First-principles data

DFT (PBEsol) gives Fe₁₁Si [Cmmm] (ferromagnetic) a mean density of states in a window of roughly ±0.4 eV centred on EF of 0.911 states/eV per atom, an electron spin polarization in an energy window around EF of 19.32 % and a largest local magnetic moment (spin contribution) of 2.320 μB.